DFT results

HSE06 run on calcium fluoride [#225], diffusion of interstitial Ni, path: the lowest for long-range travel, charge 0 (remark: not checked against measurements) finished: migration barrier = 0.71 eV, migration volume (positive if pressure raises the barrier) = -10.7 Å³, slope of the migration barrier with tensile biaxial strain in the (001) plane (minimum over orientations) = 63 meV/%, slope of the migration barrier with tensile biaxial strain in the (001) plane (maximum over orientations) = 121 meV/%, slope of the migration barrier with tensile strain under uniaxial stress along [110] (minimum over orientations) = 10 meV/%, slope of the migration barrier with tensile strain under uniaxial stress along [110] (maximum over orientations) = 53 meV/%
r²SCAN+rVV10//rev-vdW-DF2 run on BH₂(a) → BH(a) + H(a) on the Pt(111) facet (remark: not checked against measurements) finished: reaction energy (each species adsorbed separately) = -0.69 eV
LDA + Landauer transport run on Mn replacing Sc at the Σ = 3 (112)[1-10] symmetrical tilt grain boundary in Cu3Au-type Al₃Sc, 0.61 solute atoms per nm² (remark: the same calculation in r2SCAN missed its lab check on pure metals' clean boundaries; what a magnetic solute adds depends strongly on the functional; may not be converged) finished: specific resistance of one spin channel alone (spin up) = 3.86 fΩ m², specific resistance of one spin channel alone (spin down) = 3.58 fΩ m²
ωB97M-V/SMD//B3LYP-D4 run on attack of OH⁻(aq) that breaks the Al–O bond of Al(OH)₂(H₂O)-OSi(OH)₃ (a cluster representing aluminum silicate), 3 further explicit waters, etchant at 1 mol/L, hydrolysis (remark: this method missed its lab check; includes the metal's uptake of water; the metal may hold too few waters; forms with a further bridge, which can be much lower, were left out) finished: Gibbs energy of the reactant complex relative to the separated reactants (25 °C) = -74.2 kJ/mol, Gibbs energy of the transition state relative to the separated reactants (Al-O breaks, 25 °C) = -21.9 kJ/mol, Gibbs energy of the product complex relative to the separated reactants (25 °C) = -56.2 kJ/mol
rev-vdW-DF2 run on Si₃H₈* → SiH₃SiH₂* + SiH₃* on Co/Si-terminated CoSi(100) with 13.7 Si/nm² preadsorbed, 1.17 nm² cell (remark: this method missed its lab check on clean surfaces' barriers) finished: activation barrier from the adsorbed reactant = 0.95 eV, reverse activation barrier from the separately adsorbed products = 2.17 eV, energy of the transition state relative to the gas-phase reactant = 0.37 eV
r2SCAN run on amorphous InZnO_x (In/Zn = 2/1), 48 In atoms, defect-free, quenched sample 8 (remark: not checked against measurements; a learned potential made the glass) finished: standard deviation over atoms of the initial-state In 1s shift = 0.28 eV, lowest initial-state In 1s binding-energy shift (relative to their mean) = -0.76 eV, highest initial-state In 1s binding-energy shift (relative to their mean) = 0.65 eV
HSE06 run on A-lanthanum oxide, Cr(La) center, net spin 0 μB at charge +3 and 1 μB at charge +2 (remark: from an extrapolated curve; such barriers missed their lab check, and real ones can be far lower) finished: classical capture barrier from the configuration-coordinate curves (electron capture at charge +3) = 2.20 eV
PBEsol ΔSCF on HSE06 geometries run on amorphous SiO2 on amorphous InGaZnO4 (model 2), O atom (bonded to 1 H at 0.97 Å, 1 Si at 1.69 Å and 1 In at 2.25 Å; bonded to the added H; 0.8 Å into the amorphous SiO2 from the interface) at N on O's site with added H (charge +5; spin moment 1 μB; 0.9 Å into the amorphous InGaZnO4 from the interface) in a stack (remark: atoms' shifts narrowly missed their lab check; one small model of the interface; includes a wider rearrangement of the stack; an unsure alignment; atoms move off their sites) finished: initial-state part of the O 1s shift (relative to the same atom without the defect) = 2.20 eV, final-state (screening) part of the O 1s shift (relative to the same atom without the defect) = 0.86 eV
r²SCAN+rVV10//rev-vdW-DF2 run on the reaction SiHCl3* → SiHCl2* + Cl* on Si-terminated NiSi2(111) precovered with 1.7 PF3 per nm², 1.15 nm² cell (remark: the same calculation in rev-vdW-DF2 missed its lab check on clean surfaces' barriers; an adsorbed state may be short-lived; DFT didn't follow the whole path) finished: reverse activation barrier from the separately adsorbed products = 1.77 eV
HSE06 ΔSCF on r²SCAN+rVV10 geometries run on bare β-Si₃N₄ (0001) surface, C atom (bonded to 3 H and C; C-C 1.51 Å) of intact adsorbed GaEt3, coverage 0.67 per nm² (remark: its lab check passed, but had no case like this; the surface is metastable, as it has a lower form; partly dissociated, with a bond stretched by over 18%; at best metastable, as a reacted form is lower) finished: core-level C 1s binding energy (from the vacuum level of the adsorbate-free surface, calibrated to one measured line) = 291.30 eV
r²SCAN on HSE06 geometries run on MgO [Fm-3m], N on O's site next to interstitial H, charge +1, spin 1/2, about Cs symmetry, nucleus: O with 6 Mg at 2.05 to 2.12 Å, 2.99 Å from the atom with the most spin, mean of 2 alike (remark: in a test radical the isotropic part was over 25% off the all-electron value) finished: isotropic ¹⁷O hyperfine coupling a = -0.72 MHz, axial ¹⁷O hyperfine coupling b (A∥ = a + 2b) = -2.50 MHz
harmonic transition-state theory on r²SCAN+rVV10//rev-vdW-DF2 run on *H₂O → *OH + *H on CH₂CHCHCH₂*-precovered Mo(110), 1.8 CH₂CHCHCH₂* nm⁻², 1.12 nm² cell (remark: the same calculation in rev-vdW-DF2 missed its lab check on clean surfaces' barriers; the layer has a lower arrangement that the search missed) finished: log10 of the forward rate constant in s⁻¹ (200 °C) = 10.2, log10 of the forward rate constant in s⁻¹ (300 °C) = 10.5, log10 of the forward rate constant in s⁻¹ (400 °C) = 10.8, log10 of the backward rate constant in s⁻¹ (300 °C, per site at unit coverages) = -4.4
r2SCAN run on amorphous In-Ga-Zn oxide (In:Ga:Zn = 4:1:1), Zn atom (bonded to 5 O; 3.50 Å from the defect) at interstitial H (charge +1; as a hydroxyl; nearest metals In at 2.5 Å, In at 2.6 Å, In at 2.6 Å, In at 2.7 Å and Ga at 2.8 Å) (remark: such values missed their lab check; a learned potential made the glass; the sign means little, as η is near 1) finished: quadrupole coupling C_Q of ⁶⁷Zn = -18.5 MHz, field-gradient asymmetry η = 0.99
LAK on r²SCAN geometries run on amorphous Ga-Zn oxide (Ga:Zn = 1:5), O atom (bonded to 4 Zn; 3.37 Å from the defect) at an O vacancy holding one H (charge +1; as H on metal; the missing O was bonded to 1 Ga and 2 Zn; nearest metals Zn at 1.7 Å, Zn at 1.9 Å, Ga at 2.4 Å, Zn at 2.8 Å and Zn at 2.8 Å) (remark: such values missed their lab check; a learned potential made the glass) finished: quadrupole coupling C_Q of ¹⁷O = 2.12 MHz
harmonic transition-state theory on optB88-vdW//rev-vdW-DF2 run on reaction Ru(dmbd)(CO)3* → Ru(dmbd)(CO)2* + CO* on Ru(10-15) precovered with 5.9 NH per nm², 1.69 nm² cell, dmbd: 2,3-dimethylbutadiene (remark: the same calculation in rev-vdW-DF2 missed its lab check on clean surfaces' barriers; the barrier may be far too high, as the path may not begin at the reactant's lowest pose; the layer rearranges into a higher form than its reference, and a lower one may exist; the search may have missed a lower arrangement of the layer; the barrier may be far too high, as the top wasn't joined to the reactant; no saddle, as the path falls straight to the products; may be too fast, as any rise to the separated fragments isn't counted) finished: log10 of the reaction probability per collision from the gas (300 °C, if the layer doesn't block it) = 0.0
rev-vdW-DF2//r²SCAN+rVV10 run on hydroxylated monoclinic ZrO₂(001) with a bridging OH coverage of 7.5 per nm², in which 7.5 OH per nm² have been replaced by Br, 1.07 nm² cell finished: shift of the vacuum level from the unmodified surface (against the potential deep in the slab) = 0.88 eV